First-principles data

* an O vacancy near the interface of amorphous Al2O3 on amorphous SiO2, 1.2 Å into the amorphous Al2O3 from interface 2: DFT-HSE06 (remark: one site in one model; the glass itself may hold the carrier; this method missed its lab check) thermodynamic transition level ε(0/-1) relative to the valence band maximum of amorphous Al2O3 5.01 eV, thermodynamic transition level ε(-1/-2) relative to the valence band maximum of amorphous Al2O3 5.35 eV